* Ga4TeSe2S (space group #156): PET-OMat-S+D3(BJ) (machine-learned potential) volume per atom 25.1 Å3/atom